a film of HfNi2Ga on 3C-SiC(110) was studied in r²SCAN with HSE06 band edges (remark: this method failed its lab check), where its n-type barrier height equals 0.97 eV and its p-type barrier height equals 1.25 eV. Within r²SCAN with HSE06 band edges, a film of ZrPd3 on GaAs(001) (remark: this method failed its lab check) is found to have an n-type barrier height of 0.71 eV and a p-type barrier height of 0.52 eV. Within r²SCAN with HSE06 band edges, a film of NbCr2 on GaN(0001) (remark: this method failed its lab check) is found to have an n-type barrier height of 0.27 eV and a p-type barrier height of 2.88 eV. a hexagonal Ti2GaC(0001)/hexagonal AlN(0001)A Schottky contact was studied in r²SCAN+rVV10 with HSE06 band edges (remark: this method failed a lab check: a barrier's change between two metals on one substrate), where its n-type barrier height equals 2.91 eV and its p-type barrier height equals 2.74 eV. a film of VN on AlGaN2(0001) was studied in r²SCAN with HSE06 band edges (remark: this method failed its lab check), where its n-type barrier height equals 1.84 eV and its p-type barrier height equals 2.35 eV. Within r²SCAN with HSE06 band edges, a film of Ca on 6H-SiC(000-1) (remark: this method failed its lab check) is found to have an n-type barrier height of 2.33 eV and a p-type barrier height of 0.58 eV. Within r²SCAN with HSE06 band edges, a film of VB on InAlAs2(110) (remark: this method failed its lab check) is found to have an n-type barrier height of 0.57 eV and a p-type barrier height of 0.79 eV. Within r²SCAN+rVV10 with HSE06 band edges, an orthorhombic Ti3B4(001)/cubic Na2S(110) Schottky contact (remark: this method failed a lab check: a barrier's change between two metals on one substrate) is found to have an n-type barrier height of 0.44 eV and a p-type barrier height of 3.14 eV. Pd3Pb on AlGaN2(0001) was studied in r²SCAN with HSE06 band edges (remark: this method failed its lab check), where its n-type barrier height equals 1.75 eV and its p-type barrier height equals 2.43 eV. Fd-3m LiGa(110) on F-43m ScPtSb(110) was studied in r²SCAN+rVV10 with HSE06 band edges (remark: this method failed a lab check: a barrier's change between two metals on one substrate), where its n-type barrier height equals 0.45 eV and its p-type barrier height equals 0.32 eV. Within r²SCAN with HSE06 band edges, a film of Hf5Ga3 on CdS(10-10) (remark: this method failed its lab check) is found to have an n-type barrier height of -0.16 eV and a p-type barrier height of 2.33 eV. Within r²SCAN+rVV10 with HSE06 band edges, an orthorhombic ScGe2(010)/orthorhombic MoO3(100) Schottky contact (remark: this method failed a lab check: a barrier's change between two metals on one substrate) is found to have an n-type barrier height of 0.29 eV and a p-type barrier height of 2.91 eV. Pt2Si on Si(001), with segregated Ge was studied in r²SCAN with HSE06 band edges (remark: this method failed its lab check), where its n-type barrier height equals 0.58 eV and its p-type barrier height equals 0.53 eV. Within r²SCAN with HSE06 band edges, Eu on Ge(001) is found to have an n-type barrier height of 0.27 eV and a p-type barrier height of 0.38 eV. Within r²SCAN+rVV10 with HSE06 band edges, a B2 HoMg(110)/orthorhombic RuAs2(010) Schottky contact (remark: this method failed a lab check: a barrier's change between two metals on one substrate; 4f levels left out) is found to have an n-type barrier height of 0.07 eV and a p-type barrier height of 0.93 eV. Fm-3m Ni(111) on P-3c1 Mg4Ta2O9(0001) was studied in r²SCAN+rVV10 with HSE06 band edges (remark: this method failed a lab check: a barrier's change between two metals on one substrate), where its n-type barrier height equals 3.14 eV and its p-type barrier height equals 2.74 eV.